First-principles data

optB88-vdW//r2SCAN+rVV10 run on bare ruthenium(0001), bis(ethylcyclopentadienyl)ruthenium adsorbed on a full inhibitor layer of N,N-dimethylaniline (bound by PhNMe2 → C8H10N* + ½ H2; 1.9 per nm²), less one molecule per cell,, 1.57 nm² of surface per supercell (remark: not checked against measurements) finished: molecular ΔE_ads (negative for binding) = -1.12 eV
r2SCAN+rVV10//rev-vdW-DF2 run on SiCl₃_ads on molybdenum (321) (remark: the same calculation in rev-vdW-DF2 missed its lab check; some starts fell apart, so it may be short-lived) finished: formation energy w.r.t. HCl(g) + SiH₄(g) + H₂(g) = -3.85 eV
PBEsol run on O diffusion along the Σ11 (113)[1-10] symmetric tilt grain boundary in fcc Rh (remark: the same calculation in r2SCAN missed its lab check) finished: segregation energy from the energetically most favorable site in bulk rhodium (negative if exothermic) = -0.71 eV
HSE06-D3(BJ)//r2SCAN+rVV10 run on amorphous Si₃N₄ surface with 4.3 NH₂ nm⁻² and 4.3 NH nm⁻², reaction RuCpEt(CO)2 → RuC9H10O2* (in which the surface's Si-N bond parts; RuCpEt(CO)2 = dicarbonyl(cyclopentadienyl)(ethyl)ruthenium) at a full inhibitor layer of acetic acid (bound by AcOH + NH2* → C2H3O2* + NH3; 4.3 per nm²), less one molecule per cell,, 1.16 nm² of surface per supercell (remark: not checked against measurements; its edge-sharing tetrahedra may be unusually reactive; one patch of a glass that a learned potential made; the slab has a lower form) finished: energy of the transition state with respect to the separated reactants = 0.54 eV, Ea from the adsorbed state = 1.40 eV, transition-state destabilization by the inhibitor (positive if raised), inhibited minus uninhibited surface at their respective best sites = 0.27 eV, reaction energy before product desorption, relative to the separated reactants = -0.85 eV